Calculated properties

1. wurtzite AlN, substitutional Pd impurity at the Al site, defect charge of -3: GGA-PBEsol (remark: from a small supercell, whose images affect the defect strongly) nearest-neighbor Pd–N distance 2.17 Å, d(Pd–N) for the 2nd closest N atom 2.20 Å, Pd–N distance (3rd to 4th nearest N atoms) 2.34 Å